Simulation summary

KEuAg2Te4 (P4mm, tetragonal)
functional: r2SCAN+rVV10
field gradient Vzz (Eu): 2.55 ×10²¹ V/m²
field gradient's asymmetry (Eu): 0.00
quadrupole coupling size (Eu): 55.7 MHz
highest NQR line (Eu): 16.7 MHz

C14H10Cl2N2O (P-1)
functional: r2SCAN+rVV10
field gradient Vzz (O): -14.3 ×10²¹ V/m²
field gradient's asymmetry (O): 0.36
quadrupole coupling size (O): 8.86 MHz
highest NQR line (O): 2.59 MHz

ordered Ni3Sn0.75Ge0.25 (P4/mmm, tetragonal)
functional: r2SCAN
field gradient Vzz (Ge): -1.09 ×10²¹ V/m²
field gradient's asymmetry (Ge): 0.00
quadrupole coupling size (Ge): 5.17 MHz
highest NQR line (Ge): 0.862 MHz

BaLaF5 (C2/c, monoclinic)
functional: r2SCAN
field gradient Vzz (Ba): 5.81 ×10²¹ V/m²
field gradient's asymmetry (Ba): 0.73
quadrupole coupling size (Ba): 33.2 MHz
highest NQR line (Ba): 18.0 MHz
field gradient Vzz (La): 11.0 ×10²¹ V/m²
field gradient's asymmetry (La): 0.18

SrCuOSe (P63mc, hexagonal)
functional: r2SCAN
field gradient Vzz (Sr): 9.63 ×10²¹ V/m²
field gradient's asymmetry (Sr): 0.00
quadrupole coupling size (Sr): 71.0 MHz
highest NQR line (Sr): 11.8 MHz
field gradient Vzz (Cu): -1.78 ×10²¹ V/m²
field gradient's asymmetry (Cu): 0.00

K2TcI4Cl2 (C2/m, monoclinic)
functional: r2SCAN+rVV10
field gradient Vzz (Cl): 14.0 ×10²¹ V/m²
field gradient's asymmetry (Cl): 0.00
quadrupole coupling size (Cl): 27.7 MHz
highest NQR line (Cl): 13.8 MHz

BiMgVO5 (P21/c, monoclinic)
functional: r2SCAN
field gradient Vzz (Bi): -62.3 ×10²¹ V/m²
field gradient's asymmetry (Bi): 0.49
quadrupole coupling size (Bi): 636 MHz
highest NQR line (Bi): 104 MHz
field gradient Vzz (Mg): 0.74 ×10²¹ V/m²
field gradient's asymmetry (Mg): 0.67

Y2NiAl4Ge2 (I4/mmm, tetragonal)
functional: r2SCAN
field gradient Vzz (Y): 2.16 ×10²¹ V/m²
field gradient's asymmetry (Y): 0.00
field gradient Vzz (Ni): 2.09 ×10²¹ V/m²
field gradient's asymmetry (Ni): 0.00
quadrupole coupling size (Ni): 8.18 MHz
highest NQR line (Ni): 4.09 MHz

Rb3CaSn2Cl9 (P-3m1, trigonal)
functional: r2SCAN+rVV10
field gradient Vzz (Ca): 0.088 ×10²¹ V/m²
field gradient's asymmetry (Ca): 0.00
quadrupole coupling size (Ca): 0.087 MHz
highest NQR line (Ca): 0.019 MHz
field gradient Vzz (Sn): -0.114 ×10²¹ V/m²
field gradient's asymmetry (Sn): 0.00

ordered Li2Sn0.5Ge0.5O3 (C2, monoclinic)
functional: r2SCAN
field gradient Vzz (Sn): 4.35 ×10²¹ V/m²
field gradient's asymmetry (Sn): 0.16
field gradient Vzz (Ge): -0.75 ×10²¹ V/m²
field gradient's asymmetry (Ge): 0.93
quadrupole coupling size (Ge): 3.57 MHz
highest NQR line (Ge): 0.550 MHz

Sr2InRuO6 (Fm-3m, cubic)
functional: r2SCAN
field gradient Vzz (Sr): 0.066 ×10²¹ V/m²
field gradient's asymmetry (Sr): 0.00
quadrupole coupling size (Sr): 0.484 MHz
highest NQR line (Sr): 0.081 MHz
field gradient Vzz (In): -0.017 ×10²¹ V/m²
field gradient's asymmetry (In): 0.00

MnAu4Al (C2/m)
functional: r2SCAN
field gradient Vzz (Mn): 0.92 ×10²¹ V/m²
field gradient's asymmetry (Mn): 0.16
quadrupole coupling size (Mn): 7.31 MHz
highest NQR line (Mn): 2.18 MHz
field gradient Vzz (Al): -0.61 ×10²¹ V/m²
field gradient's asymmetry (Al): 0.26